Calculated properties

With r²SCAN+rVV10, we obtain for HBr-adsorbed rutile SnO2(110) (surface density 0.8 HBr nm⁻², no preadsorbed species) (1.29 nm² supercell) (remark: from a provisional projection; sensitive to the slab's thickness) an initial mean ICOHP of intact O–Sn backbonds, surface O later bonded to 1 added H of -6.07 eV and a final-state average ICOHP of the unbroken back bonds to Sn of surface O atoms having 1 added H neighbors of -4.14 eV.